compound  case  method  As-Si distance at the transition state (a bond that the reaction forms) [Å]  H-Si distance at the transition state (a bond that the reaction forms) [Å]  As-H distance at the transition state (a bond that the reaction breaks) [Å]  lower bound on the transition state's imaginary frequency [cm-1]
clean Si(001)-2×1, with one Sb atom just under the site  reaction AsH3(g) → AsH2* + H* (dissociative adsorption) at the two atoms of one dimer (bare Si and bare Si), 2.36 nm² cell  r2SCAN+rVV10  2.40  2.06  1.67  869
clean Si(001)-2×1  reaction AsH3(g) → AsH2* + H* (dissociative adsorption) at facing atoms of two dimer rows (bare Si and bare Si), 2.36 nm² cell  r2SCAN+rVV10  2.43  1.97  1.73  509